First-principles data

* rhombohedral Al4C3, P = 4 GPa: PBEsol dilatation ΔV/V -2.283 %